Formula; Space group; System; Functional; Isomer shift at Ru nuclei with respect to a metallic Ru absorber [mm/s]; eQV_zz(Ru) [mm/s]
Mn3RuRh12; P4/mmm; 99Ru Mössbauer spectrum; r2SCAN; -0.07; 0.02